Computed values

Y4As2Se3 in P-6m2 by DFT-PBE => heat of formation -1.46 eV atom⁻¹
FeNiSSe in Pmm2 by DFT (LDA) => density of states N(E) averaged over approximately EF ± 0.4 eV 0.730 states/eV per atom, largest atomic spin magnetic moment 2.261 μ_B
ordered Cd0.5Hg0.5Te in Pmc21 by PET-OMAD-S (machine-learned potential) => volume per atom 34.4 A^3/atom
t-zirconium oxide by DFT-PBEsol => polycrystalline shear modulus in the Voigt-Reuss-Hill approximation 76.84 GPa, modulus of elasticity (Hill average) 203.2 GPa, elastic constant C11 372.6 GPa, elastic constant C12 223.3 GPa, elastic constant C13 65.34 GPa [lab value: Young's modulus = 210 GPa (tetragonal, ceramic, Y2O3-stabilised (Y-TZP)); ZrO2 (baddeleyite, P21/c): shear modulus = 97 GPa]
PbSiCSn in R3m by r2SCAN+rVV10 => volume per atom 19.7 A^3/atom
Mg2TiGeO6 in R3 by rigid-ion Morse (force field) => lowest zone-center optical phonon frequency (negative if imaginary) 188.7 1/cm
ZnIn2O4 in I4/mmm by DFT-PBEsol => density of states N(E) averaged over approximately EF ± 0.2 eV 0.093 states/eV per atom
HgSnS2 in R3m by AM05 => calculated minimum direct energy gap 0.662 eV
Nb2CN in Pmc21, under 4.5 GPa by DFT (LDA) => density of states N(E) averaged over approximately EF ± 0.2 eV 0.620 states/eV per atom
Pb2SnTiO6 in P4mm by DFT-PBEsol => lowest zone-center optical phonon frequency (negative if imaginary) -90.68 1/cm, relative permittivity εr (electronic contribution, averaged over directions) 6.767, static refractive index n(0) averaged over directions 2.601, Δn (ne − no) -0.073
ordered Hf0.25Zr0.75O2 in P-42m by DFT-PBEsol => elastic constant C33 316.7 GPa, elastic constant C44 31.65 GPa
δ-WN in P-6m2 by DFT-PBE (remark: doubtful: it includes the strain energy of another functional's geometry) => heat of formation -0.09 eV atom⁻¹ [lab value: formation enthalpy = -24.5 kJ/mol, or -0.127 eV/atom (δ, WC-type, 298 K)]
ScInAl2O6 in R3 by MACE-MPA-0 (machine-learned potential) => heat of formation -2.88 eV atom⁻¹
BaSrIrO4 in I4mm, (001) plane strained biaxially by -1% by DFT-PBEsol => density of states N(E) averaged over approximately EF ± 0.2 eV 0.516 states/eV per atom, energy difference ΔE with respect to the unstrained lattice 3.176 meV per atom, direction-averaged in-plane stress σip (positive for tension) -3.487 GPa
nitratine (nitrate of soda) in R-3c, ε_biax = +1.5% in the (0001) plane, all other strains zero by DFT-PBEsol => static relative permittivity 5.6 [lab value: unstrained NaNO3 (R-3c): static permittivity = 6.85 (at 166 kHz)]
Sn2GeSiO6 in R3 by DFT-PBE => hole conductivity effective mass (directional harmonic mean) 0.496 m_e